With r2SCAN+rVV10, we obtain for C11H15NO2 [P2_1] a mean Bader basin volume (C) of 9.3 Å³, a mean Bader basin volume (H) of 5.9 Å³, a mean Bader basin volume (O) of 15.8 Å³ and a mean Bader basin volume (N) of 9.4 Å³. With DFT (r2SCAN), we obtain for V12MnAl3 [Pmmm] a mean Bader basin volume (V) of 13.0 Å³, a mean Bader basin volume (Mn) of 16.1 Å³ and a mean Bader basin volume (Al) of 14.7 Å³. With DFT (r2SCAN), we obtain for PbHfSi2O7 [C2] a mean Bader basin volume (Pb) of 20.6 Å³, a mean Bader basin volume (Hf) of 10.3 Å³, a mean Bader basin volume (Si) of 2.8 Å³ and a mean Bader basin volume (O) of 15.1 Å³. With DFT (r2SCAN), we obtain for LaZrFe2Ge2C [Cm] a mean Bader basin volume (La) of 20.0 Å³, a mean Bader basin volume (Zr) of 15.1 Å³, a mean Bader basin volume (Fe) of 12.8 Å³, a mean Bader basin volume (Ge) of 21.5 Å³ and a mean Bader basin volume (C) of 13.8 Å³. With DFT (r2SCAN), we obtain for Rh2Pt6Zn [C2/m] a mean Bader basin volume (Rh) of 13.8 Å³, a mean Bader basin volume (Pt) of 15.9 Å³ and a mean Bader basin volume (Zn) of 9.9 Å³. With DFT (r2SCAN), we obtain for LaBSe3 [Pna2_1] a mean Bader basin volume (La) of 21.8 Å³, a mean Bader basin volume (B) of 7.7 Å³ and a mean Bader basin volume (Se) of 30.7 Å³. With DFT (r2SCAN), we obtain for Y2ScMg [P4/mmm] a mean Bader basin volume (Y) of 25.2 Å³, a mean Bader basin volume (Sc) of 33.4 Å³ and a mean Bader basin volume (Mg) of 30.6 Å³. With DFT (r2SCAN), we obtain for LaRh2In [P6_3/mmc] a mean Bader basin volume (La) of 20.9 Å³, a mean Bader basin volume (Rh) of 21.2 Å³ and a mean Bader basin volume (In) of 19.8 Å³. With r2SCAN+U, we obtain for Mn4Ta2O9 [P-3c1] a mean Bader basin volume (Mn) of 10.1 Å³, a mean Bader basin volume (Ta) of 9.3 Å³ and a mean Bader basin volume (O) of 13.0 Å³. With DFT (r2SCAN), we obtain for Y3Mg2AgAu3 [Amm2] a mean Bader basin volume (Y) of 16.6 Å³, a mean Bader basin volume (Mg) of 7.5 Å³, a mean Bader basin volume (Ag) of 24.2 Å³ and a mean Bader basin volume (Au) of 37.0 Å³. Calculations on TiNbPtAl [Pmmm] with DFT (r2SCAN) yield a mean Bader basin volume (Ti) of 10.3 Å³, a mean Bader basin volume (Nb) of 16.7 Å³, a mean Bader basin volume (Pt) of 25.8 Å³ and a mean Bader basin volume (Al) of 10.7 Å³. With r2SCAN+U, we obtain for Rb2InNp3O12 [C2/m] a mean Bader basin volume (Rb) of 32.1 Å³, a mean Bader basin volume (In) of 11.5 Å³, a mean Bader basin volume (Np) of 13.8 Å³ and a mean Bader basin volume (O) of 16.9 Å³. With r2SCAN+rVV10, we obtain for Eu4Bi2O [I4/mmm] a mean Bader basin volume (Eu) of 22.0 Å³, a mean Bader basin volume (Bi) of 50.2 Å³ and a mean Bader basin volume (O) of 14.2 Å³. With DFT (r2SCAN), we obtain for Y8GeSe3S3 [R-3m] a mean Bader basin volume (Y) of 18.7 Å³, a mean Bader basin volume (Ge) of 32.4 Å³, a mean Bader basin volume (Se) of 32.1 Å³ and a mean Bader basin volume (S) of 27.8 Å³. With DFT (r2SCAN), we obtain for Sr3Cu3Zn [Cmcm] a mean Bader basin volume (Sr) of 22.4 Å³, a mean Bader basin volume (Cu) of 26.9 Å³ and a mean Bader basin volume (Zn) of 26.6 Å³. With DFT (r2SCAN), we obtain for CaIrB [P-6m2] a mean Bader basin volume (Ca) of 13.3 Å³, a mean Bader basin volume (Ir) of 26.5 Å³ and a mean Bader basin volume (B) of 10.5 Å³. Calculations on CsYAuTe3 [Cmcm] with r2SCAN+rVV10 yield a mean Bader basin volume (Cs) of 38.0 Å³, a mean Bader basin volume (Y) of 15.9 Å³, a mean Bader basin volume (Au) of 26.4 Å³ and a mean Bader basin volume (Te) of 42.7 Å³. With r2SCAN+U, we obtain for CaLaMnCrO6 [Pc] a mean Bader basin volume (Ca) of 11.3 Å³, a mean Bader basin volume (La) of 16.6 Å³, a mean Bader basin volume (Mn) of 6.5 Å³, a mean Bader basin volume (Cr) of 7.4 Å³ and a mean Bader basin volume (O) of 11.5 Å³. Calculations on IrPt2 [P-3m1] with DFT (r2SCAN) yield a mean Bader basin volume (Ir) of 14.7 Å³ and a mean Bader basin volume (Pt) of 15.1 Å³. With DFT (r2SCAN), we obtain for ThPdIn [P-62m] a mean Bader basin volume (Th) of 23.8 Å³, a mean Bader basin volume (Pd) of 23.6 Å³ and a mean Bader basin volume (In) of 22.6 Å³. With DFT (r2SCAN), we obtain for ZrCu2 [Cmcm] a mean Bader basin volume (Zr) of 14.7 Å³ and a mean Bader basin volume (Cu) of 15.4 Å³. With DFT (r2SCAN), we obtain for LaYC3 [I2_13] a mean Bader basin volume (La) of 20.3 Å³, a mean Bader basin volume (Y) of 15.7 Å³ and a mean Bader basin volume (C) of 14.0 Å³. With DFT (r2SCAN), we obtain for Zr3In3Al2 [P-62m] a mean Bader basin volume (Zr) of 17.4 Å³, a mean Bader basin volume (In) of 25.3 Å³ and a mean Bader basin volume (Al) of 19.8 Å³. With DFT (r2SCAN), we obtain for PaCuP2 [I4/mmm] a mean Bader basin volume (Pa) of 18.8 Å³, a mean Bader basin volume (Cu) of 11.8 Å³ and a mean Bader basin volume (P) of 18.5 Å³. Calculations on Ba2SrGa2O6 [I4/mmm] with DFT (r2SCAN) yield a mean Bader basin volume (Ba) of 22.5 Å³, a mean Bader basin volume (Sr) of 15.7 Å³, a mean Bader basin volume (Ga) of 8.7 Å³ and a mean Bader basin volume (O) of 13.9 Å³. Calculations on CaLaPt2 [Fm-3m] with DFT (r2SCAN) yield a mean Bader basin volume (Ca) of 12.9 Å³, a mean Bader basin volume (La) of 20.3 Å³ and a mean Bader basin volume (Pt) of 28.8 Å³. Calculations on HfCoNiCu [Pmmm] with DFT (r2SCAN) yield a mean Bader basin volume (Hf) of 12.2 Å³, a mean Bader basin volume (Co) of 13.2 Å³, a mean Bader basin volume (Ni) of 13.2 Å³ and a mean Bader basin volume (Cu) of 12.7 Å³. With DFT (r2SCAN), we obtain for Sr3Mg2In9 [Immm] a mean Bader basin volume (Sr) of 21.3 Å³, a mean Bader basin volume (Mg) of 9.4 Å³ and a mean Bader basin volume (In) of 33.7 Å³. Calculations on Zn2In3Ga4 [P-1] with DFT (r2SCAN) yield a mean Bader basin volume (Zn) of 17.4 Å³, a mean Bader basin volume (In) of 26.1 Å³ and a mean Bader basin volume (Ga) of 20.0 Å³. Calculations on Sc8PTe4S3 [R-3m] with DFT (r2SCAN) yield a mean Bader basin volume (Sc) of 11.6 Å³, a mean Bader basin volume (P) of 28.4 Å³, a mean Bader basin volume (Te) of 35.9 Å³ and a mean Bader basin volume (S) of 26.2 Å³. With r2SCAN+rVV10, we obtain for Mg2P2Se6 [R-3] a mean Bader basin volume (Mg) of 6.1 Å³, a mean Bader basin volume (P) of 14.8 Å³ and a mean Bader basin volume (Se) of 32.8 Å³. Calculations on CaSbF6 [R-3] with DFT (r2SCAN) yield a mean Bader basin volume (Ca) of 12.1 Å³, a mean Bader basin volume (Sb) of 11.5 Å³ and a mean Bader basin volume (F) of 18.0 Å³.